r2SCAN gives an In atom (bonded to 5 O; 3.35 Å from the defect) at interstitial H (charge +1; as a hydroxyl; nearest metals Ga at 2.4 Å, In at 2.6 Å, In at 2.7 Å, In at 2.9 Å and Ga at 3.1 Å) in amorphous indium gallium oxide with an atomic In:Ga ratio of 1:2 (remark: not checked against measurements; a learned potential made the glass; without the cell's charged background, about 0.2 eV higher per unit of positive charge; with the core hole its sign may differ) an In 1s binding energy shift in the initial-state approximation, relative to the In mean in the pristine film of 0.51 eV and a ΔEB(In 1s, initial state) with respect to the same site in the defect-free cell of 0.24 eV. r2SCAN gives an In atom (bonded to 5 O; to 7 O without the defect; 2.49 Å from the defect) at an O vacancy with one H 3.4 Å away (charge -1; as H on metal; the missing O was bonded to 3 In and 1 Zn; the metals nearest to the vacant site are In at 1.7 Å, In at 2.0 Å, In at 2.4 Å, In at 2.5 Å and Zn at 3.7 Å) in amorphous indium zinc oxide with an atomic In:Zn ratio of 5:1 (remark: not checked against measurements; a learned potential made the glass; the structure isn't a minimum in HSE06; it may ionize in a larger cell; metals trap two of the electrons, and in HSE06 such forms are almost never as stable as charge +1; without the cell's charged background, about 0.2 eV higher per unit of positive charge; with the core hole its sign may differ) an In 1s binding energy shift in the initial-state approximation, relative to the In mean in the pristine film of 0.35 eV and a ΔEB(In 1s, initial state) with respect to the same site in the defect-free cell of 0.10 eV.